{"formula": "lone calcium atom on a free-standing one-layer 1H-WSe2 membrane with one missing Se atom in the top face", "case": "at the saddle point for penetration through the sheet", "xc": "r2SCAN+rVV10", "remark": "the spin state depends on the k-mesh", "Hirshfeld moment on Ca [μB]": 0.24, "total spin moment of the cell [μB]": 2}